DFT results

WHfSSe3 in P3m1, trigonal | HSE06 | calculated VBM–CBM gap: 0.00 eV
Zn4Mg2S5Se in Pmm2, orthorhombic | optB88-vdW+U | calculated VBM–CBM gap: 0.30 eV
scandium lithium sulfide (ScLiS2) in P3m1, trigonal | HSE06 | ΔEf: -1.96 eV atom⁻¹
sodium thorium arsenide (Na2ThAs2) in P-3m1, trigonal, biaxial ε∥ = +1.2%, (11-20) plane | LC-ωPBE | calculated lowest direct band-gap energy E_dir: 6.475 eV | E_strain: 2.332 meV atom⁻¹ | average in-plane normal stress (+ tensile, − compressive): 1.181 GPa